Calculated properties

Ca1 N6 Zr5(010) [No. 12], 14.6 Å film
functional: hybrid DFT (HSE06)
N(E) within ~0.2 eV of EF: 0.259 states/eV per atom

Se3 V2 [No. 8]
functional: BEEF-vdW
N(E) within ~0.2 eV of EF: 0.651 states/eV per atom